Calculated properties

Sn2Si3C5 (Cm), neutral Si-on-Sn antisite (site 1 of 2), 30-atom cell, from the pure elements
functional: WC
remark: doubtful: it includes the strain energy of another functional's geometry
defect formation energy: -1.77 eV

Al4CuPt (I422, No. 97), neutral Cu-on-Al antisite defect (CuAl), relative to the pure elements, supercell of 24 atoms
functional: r²SCAN
defect formation energy: 0.72 eV

HfTaNbC3 (P3m1), neutral Nb vacancy, 24-atom cell, from the pure elements
functional: DFT-LDA
remark: doubtful: it includes the strain energy of another functional's geometry
defect formation energy: 6.54 eV

Ir2ReNbTi4 (R-3m, No. 166), neutral Re-on-Ir antisite defect (ReIr), relative to the pure elements, supercell of 32 atoms
functional: PET-MAD-S 1.6 (machine-learned potential)
defect formation energy: 1.23 eV